Q: What does PBEsol give for a neutral aluminum-site vacancy in monoclinic In₂AlP₃ (P2₁) (supercell of 24 atoms)?
A: The average outward displacement of the defect's nearest neighbors is -0.630 angstrom and the greatest distance moved by any host atom is 2.209 angstrom.

Q: What does r2SCAN give for a neutral indium-site vacancy (site 3 of 3) in orthorhombic Sc₅In₃N₈ (Pmmm) (supercell of 32 atoms)?
A: The average outward displacement of the defect's nearest neighbors is 0.110 angstrom and the greatest distance moved by any host atom is 0.137 angstrom.

Q: What does r2SCAN give for a neutral Pb-on-Ge antisite (site 2 of 3) in PbGe4O9 (C2) (28-atom cell)?
A: The average outward displacement of the defect's nearest neighbors is 0.280 angstrom and the greatest distance moved by any host atom is 0.456 angstrom.

Q: What does r2SCAN give for a neutral Sc vacancy (site 2 of 3) in Sc5Rh6Ga (Immm) (24-atom cell) (remark: doubtful: the result may have an error that comes from the set-up or the analysis)?
A: The average outward displacement of the defect's nearest neighbors is -0.038 angstrom.